compound; case; theory; remark; energy of the activated complex relative to the reactant in the gas phase [eV]
HI* → H* + I* on CH₂CHCH₂-precovered Rh(111) (3.0 CH₂CHCH₂/nm²); 1.01 nm² cell; RPBE//rev-vdW-DF2; "any barrier to entering the layer is left out; the saddle is mainly another motion than the bond's breaking; the top lies below the separated reactants or products"; 0.23
HCOOH* → HCOO* + H* on Ru(0001) with 1.9 nm⁻² of preadsorbed 1,3-cyclohexadiene; 1.59 nm² cell, chd: 1,3-cyclohexadiene; optB88-vdW//rev-vdW-DF2; "the same calculation in rev-vdW-DF2 missed its lab check on clean surfaces' barriers; any barrier to entering the layer is left out"; -0.70